wurtzite AlN co-doped with Sr (25% of cation sites) and Ge (25% of cation sites), zero pressure, one Al<sub>24</sub>Sr<sub>12</sub>Ge<sub>12</sub>N<sub>48</sub> SQS, single-domain state
functional: DFT (r2SCAN)
remark: the same calculation in r2SCAN+rVV10 missed its lab check
piezoelectric constant d33: 3.8 pm/V
piezoelectric constant d31: -1.9 pm/V
piezoelectric constant d15: -3.2 pm/V
piezoelectric constant d33,f of a clamped film (along c): 2.52 pm/V

polar orthorhombic (Pca21) ZrO2 with Eu on 12.5% of the cation sites and compensating vacancies on 3.12% of the O sites, stress-free, one quasi-random Zr28Eu4O62 cell, single domain, axis 1 the long one and 3 along the polarization as counted from fluorite
functional: hybrid DFT (HSE06)
remark: not checked against measurements; a more distorted form of the stress-free polar phase is lower; functionals disagree widely
piezoelectric constant d33: -1.1 pm/V
piezoelectric constant d33,f of a clamped film (along c): -2.09 pm/V

polar orthorhombic (Pca21) ZrO<sub>2</sub> with Ho on 12.5% of the cation sites and compensating vacancies on 3.12% of the O sites, σ = 0, Zr<sub>28</sub>Ho<sub>4</sub>O<sub>62</sub> SQS (one configuration), monodomain, direction 1 = longest axis, direction 3 = +P defined from the fluorite structure
functional: hybrid DFT (HSE06)
remark: not checked against measurements; a more distorted form of the stress-free polar phase is lower
piezoelectric constant d33: -0.9 pm/V
piezoelectric constant d31: -1.1 pm/V
piezoelectric constant d32: -2.3 pm/V
piezoelectric constant d15: -0.8 pm/V
piezoelectric constant d24: 9.5 pm/V
piezoelectric constant d33,f of a clamped film (along c): -2.03 pm/V

polar orthorhombic (Pca21) ZrO2 with Ba on 3.12% of the cation sites and W on 3.12% of the cation sites, stress-free, one quasi-random Zr30BaWO64 cell, single domain, axis 1 the long one and 3 along the polarization as counted from fluorite
functional: hybrid DFT (HSE06)
remark: not checked against measurements; uncertain, as one strain is very soft
piezoelectric constant d33: -3.3 pm/V
piezoelectric constant d31: -14.2 pm/V
piezoelectric constant d32: -0.5 pm/V
piezoelectric constant d15: -10.0 pm/V
piezoelectric constant d24: 8.3 pm/V

wurtzite GaN with Li on 8.33% of the cation sites and Zr on 16.7% of the cation sites, stress-free, one quasi-random Ga36Zr8Li4N48 cell, single domain
functional: DFT (PBEsol)
remark: the same calculation in r2SCAN+rVV10 missed its lab check
piezoelectric constant d33: 11.1 pm/V
piezoelectric constant d31: -4.0 pm/V
piezoelectric constant d15: -4.3 pm/V
piezoelectric constant d33,f of a clamped film (along c): 7.65 pm/V